Simulation summary

## Nb₈Ni₃Au intermetallic (C2/m, #12)
MS-PBEl results
calculated E_gap: 0.00 eV

## GaAlPAs (Pmm2), -3% biaxial strain in the (001) plane
sX-LDA results
calculated E_gap: 1.25 eV

## C6H8N2O3 (C2/c), at 3 GPa
HSE06+D3(BJ) results
calculated E_gap: 4.45 eV

## hafnium titanium tin sulfide (Hf₂Ti₂SnS₁₀) (C2/m, #12), +2.4% biaxial strain in the (100) plane
GLLB-SC results
calculated E_gap: 1.20 eV

## C₂₂H₁₀Cl₄N₂ (P1̄, #2), at 3 GPa
sX-LDA results
calculated E_gap: 1.60 eV

## GaAl4N5 (Imm2), on the lattice of InAl4N5
r2SCAN results
calculated E_gap: 3.53 eV

## MnCo₂Mg₃ intermetallic (P4/mmm, #123)
HISS results
remark: doubtful: it relaxed to a cell whose proportions differ from the given one's by over 8%
calculated E_gap: 0.00 eV

## C1 Lu2 S1 (R3̄m, #166)
HSE06 results
remark: doubtful
calculated E_gap: 0.32 eV

## C18H12N2O2 (C2)
HSE06+D3(BJ) results
calculated E_gap: 3.67 eV

## Cd1 Cl4 Ge1 (C2/m, #12)
GW (G0W0@HSE06) results
calculated E_gap: 4.89 eV

## Ti3Te4 (R-3m)
rev-vdW-DF2 results
calculated E_gap: 0.00 eV

## PtCu intermetallic (P2₁3, #198)
PBEsol results
calculated E_gap: 0.00 eV